Computed values

monoclinic Al3Mg3O2SSb3 (Cm) (on the lattice of Cd3Al3Sb3SO2) was studied in r2SCAN (remark: without LO-TO splitting), where its maximum zone-center phonon frequency (no LO-TO splitting) equals 668 1/cm.